Calculated properties

We ran DFT-LDA on the point defect Bi_Se in USiSe (I4/mmm) (dopant: Bi, 25%) and found that its N(E) within ~0.4 eV of EF is 1.867 states/eV per atom, its spin polarization P close to the Fermi level is 48.90 %, its net spin magnetization integrated over the cell is 4.86 μB and its maximum site-projected spin moment is 1.455 μB.
We ran HSE03 on a (11-20) film of PtFeO2 (about 8 Å thick (on the ordered crystal's own axes), with Ni for the outermost Fe) (remark: doubtful: the cells may be in different spin or electronic states, so their differences needn't come from the stated change) and found that its magnetization M is 0.39 μ_B/atom.
We ran mBEEF on the (110) surface of AgCuAl3 (I4mm) (5.9 Å film) and found that its vacuum work function is 4.57 eV.
When the point defect H_i[0] in TiV2Cr (P4/mmm) (pure-element reservoirs, 32-atom supercell) is calculated with r2SCAN meta-GGA, the defect formation energy is -0.69 eV.
We ran HSE06 hybrid DFT on Y3CBi (P63/mmc) and found that its N(E) within ~0.2 eV of EF is 0.845 states/eV per atom.
When the point defect Bi_Hg (next to 1 Se and 3 Te) in CdHg3SeTe3 (Amm2) (1/12 substitution) is calculated with MS1 (remark: doubtful: it includes the strain energy of another functional's geometry), the substitution energy E_sub is 1.20 eV.
When TiGeO4 (I41/a) is calculated with r2SCAN meta-GGA, the heat of formation is -2.46 eV atom⁻¹.
When the (100) surface of Sc2Cu2In (P4/mbm) (3.6 Å film) is calculated with DFT (PBEsol), the surface energy is 1.57 J m⁻².
When a (100)-oriented surface of Pu2Ni2Sn (P4/mbm) (thickness t = 3.5 Å) is calculated with DFT (PBEsol) (remark: not the ground state), the N(E) within ~0.2 eV of EF is 4.258 states/eV per atom and the spin polarization P close to the Fermi level is 85.39 %.
We ran DFT (PBEsol) on Sb substituting for P in AgCu2PS4 (Pmn21) (1 in 4) and found that its calculated width of the largest electronic gap close to EF is 0.489 eV and its calculated energy gap between occupied and unoccupied states is 0.489 eV.
When a (100)-oriented surface of ordered Ga0.5Al0.5P (C2/m) (thickness t = 6.4 Å) is calculated with TASK, the E_vac − E_VBM is 5.85 eV.
We ran MS0 on the point defect Si_O (site 3 of 5) in monoclinic Y2O3 (1/27 substitution) and found that its net spin magnetization integrated over the cell is 2 μB and its maximum site-projected spin moment is 0.470 μB.